Simulation summary

r2SCAN gives V3Mo7 (space group C2/m) a states at the Fermi level per eV per atom of its element (V 3d) of 0.48 and a states at the Fermi level per eV per atom of its element (Mo 4d) of 0.33.
r2SCAN gives bcc indium a states at the Fermi level per eV per atom of its element (In 5s) of 0.13 and a states at the Fermi level per eV per atom of its element (In 5p) of 0.31.
r2SCAN gives SrPt4Sn (space group F-43m) a states at the Fermi level per eV per atom of its element (Sr 4d) of 0.17, a states at the Fermi level per eV per atom of its element (Pt 5d) of 0.48, a states at the Fermi level per eV per atom of its element (Sn 5s) of 0.019 and a states at the Fermi level per eV per atom of its element (Sn 5p) of 0.68.
r2SCAN predicts that TiW (space group Pmma, no. 51) has a states at the Fermi level per eV per atom of its element (Ti 3d) of 1.12 and a states at the Fermi level per eV per atom of its element (W 5d) of 0.72.
r²SCAN+rVV10 predicts that SrPd2Bi2 (space group P4/nmm) has a states at the Fermi level per eV per atom of its element (Sr 4d) of 0.37, a states at the Fermi level per eV per atom of its element (Pd 4d) of 0.29, a states at the Fermi level per eV per atom of its element (Bi 6s) of 0.049 and a states at the Fermi level per eV per atom of its element (Bi 6p) of 0.52.
r2SCAN gives FeNi (space group I4₁/amd, no. 141) a states at the Fermi level per eV per atom of its element (Fe 3d) of 0.94 and a states at the Fermi level per eV per atom of its element (Ni 3d) of 0.50.
r2SCAN predicts that La₂Zn₃Ga (space group Fmmm, no. 69) has a states at the Fermi level per eV per atom of its element (La 5d) of 1.25, a states at the Fermi level per eV per atom of its element (La 4f) of 0.086, a states at the Fermi level per eV per atom of its element (Zn 3d) of 0.013, a states at the Fermi level per eV per atom of its element (Ga 4s) of 0.009 and a states at the Fermi level per eV per atom of its element (Ga 4p) of 0.43.
r2SCAN gives YScZn₄ (space group P6/mmm, no. 191) a states at the Fermi level per eV per atom of its element (Y 4d) of 1.16, a states at the Fermi level per eV per atom of its element (Sc 3d) of 0.80 and a states at the Fermi level per eV per atom of its element (Zn 3d) of 0.012.
r2SCAN predicts that La₂VN₃ (space group Immm, no. 71) has a states at the Fermi level per eV per atom of its element (La 5d) of 0.15, a states at the Fermi level per eV per atom of its element (La 4f) of 0.025, a states at the Fermi level per eV per atom of its element (V 3d) of 0.28 and a states at the Fermi level per eV per atom of its element (N 2p) of 0.041.
r2SCAN predicts that Zn₃GaO₄ (space group I4̄2m, no. 121) has a states at the Fermi level per eV per atom of its element (Zn 3d) of 0.001, a states at the Fermi level per eV per atom of its element (Ga 4s) of 0.11, a states at the Fermi level per eV per atom of its element (Ga 4p) of 0.068 and a states at the Fermi level per eV per atom of its element (O 2p) of 0.047.
r2SCAN predicts that Y2RuIr3Si4 (space group P-4m2) has a states at the Fermi level per eV per atom of its element (Y 4d) of 0.63, a states at the Fermi level per eV per atom of its element (Ru 4d) of 0.40, a states at the Fermi level per eV per atom of its element (Ir 5d) of 0.32 and a states at the Fermi level per eV per atom of its element (Si 3p) of 0.28.
r2SCAN gives ZrNi₅Si (space group P4/mmm, no. 123) a states at the Fermi level per eV per atom of its element (Zr 4d) of 0.12, a states at the Fermi level per eV per atom of its element (Ni 3d) of 0.23 and a states at the Fermi level per eV per atom of its element (Si 3p) of 0.31.
r2SCAN predicts that La₄Ni₂Zn₃ (space group P2/m, no. 10) has a states at the Fermi level per eV per atom of its element (La 5d) of 0.96, a states at the Fermi level per eV per atom of its element (La 4f) of 0.12, a states at the Fermi level per eV per atom of its element (Ni 3d) of 0.29 and a states at the Fermi level per eV per atom of its element (Zn 3d) of 0.010.
r2SCAN predicts that BiPtGaO₆ (space group P3̄1c, no. 163) has a states at the Fermi level per eV per atom of its element (Bi 6s) of 0.014, a states at the Fermi level per eV per atom of its element (Bi 6p) of 0.004, a states at the Fermi level per eV per atom of its element (Pt 5d) of 0.36, a states at the Fermi level per eV per atom of its element (Ga 4s) of 0.003, a states at the Fermi level per eV per atom of its element (Ga 4p) of 0.003 and a states at the Fermi level per eV per atom of its element (O 2p) of 0.14.
r2SCAN predicts that VCrB₂ (space group Amm2, no. 38) has a states at the Fermi level per eV per atom of its element (V 3d) of 0.94, a states at the Fermi level per eV per atom of its element (Cr 3d) of 1.05 and a states at the Fermi level per eV per atom of its element (B 2p) of 0.085.
r2SCAN predicts that Ti₄PdAg (space group P4/mmm, no. 123) has a states at the Fermi level per eV per atom of its element (Ti 3d) of 0.47, a states at the Fermi level per eV per atom of its element (Pd 4d) of 0.17 and a states at the Fermi level per eV per atom of its element (Ag 4d) of 0.038.
r2SCAN predicts that Ti₂NbNi (space group P4/mmm, no. 123) has a states at the Fermi level per eV per atom of its element (Ti 3d) of 1.17, a states at the Fermi level per eV per atom of its element (Nb 4d) of 0.98 and a states at the Fermi level per eV per atom of its element (Ni 3d) of 0.47.
r2SCAN predicts that EuMoO4 (space group I41/a) has a states at the Fermi level per eV per atom of its element (Eu 5d) of 0.009, a states at the Fermi level per eV per atom of its element (Eu 4f) of 1.29, a states at the Fermi level per eV per atom of its element (Mo 4d) of 0.041 and a states at the Fermi level per eV per atom of its element (O 2p) of 0.008.
r²SCAN+rVV10 gives SrLa₂As₂ (space group P4/mbm, no. 127) a states at the Fermi level per eV per atom of its element (Sr 4d) of 0.36, a states at the Fermi level per eV per atom of its element (La 5d) of 0.52, a states at the Fermi level per eV per atom of its element (La 4f) of 0.046, a states at the Fermi level per eV per atom of its element (As 4s) of 0.004 and a states at the Fermi level per eV per atom of its element (As 4p) of 0.055.
r2SCAN gives HoPd₂Ge₂ (space group I4/mmm, no. 139) a states at the Fermi level per eV per atom of its element (Ho 5d) of 0.66, a states at the Fermi level per eV per atom of its element (Pd 4d) of 0.35, a states at the Fermi level per eV per atom of its element (Ge 4s) of 0.046 and a states at the Fermi level per eV per atom of its element (Ge 4p) of 0.34.
r2SCAN gives Y₆ZnIn₅ (space group Cmmm, no. 65) a states at the Fermi level per eV per atom of its element (Y 4d) of 0.72, a states at the Fermi level per eV per atom of its element (Zn 3d) of 0.007, a states at the Fermi level per eV per atom of its element (In 5s) of 0.035 and a states at the Fermi level per eV per atom of its element (In 5p) of 0.15.
r2SCAN gives Sr2Pt3GaSi4 (space group P-4m2) a states at the Fermi level per eV per atom of its element (Sr 4d) of 0.33, a states at the Fermi level per eV per atom of its element (Pt 5d) of 0.21, a states at the Fermi level per eV per atom of its element (Ga 4s) of 0.070, a states at the Fermi level per eV per atom of its element (Ga 4p) of 0.17 and a states at the Fermi level per eV per atom of its element (Si 3p) of 0.35.
r2SCAN gives CePt₂In₇ (space group I4/mmm, no. 139) a states at the Fermi level per eV per atom of its element (Ce 5d) of 0.49, a states at the Fermi level per eV per atom of its element (Ce 4f) of 0.72, a states at the Fermi level per eV per atom of its element (Pt 5d) of 0.14, a states at the Fermi level per eV per atom of its element (In 5s) of 0.040 and a states at the Fermi level per eV per atom of its element (In 5p) of 0.23.
r²SCAN+rVV10 predicts that BaRhAgSb₂ (space group P4/nmm, no. 129) has a states at the Fermi level per eV per atom of its element (Ba 5d) of 0.24, a states at the Fermi level per eV per atom of its element (Rh 4d) of 0.54, a states at the Fermi level per eV per atom of its element (Ag 4d) of 0.062, a states at the Fermi level per eV per atom of its element (Sb 5s) of 0.047 and a states at the Fermi level per eV per atom of its element (Sb 5p) of 0.42.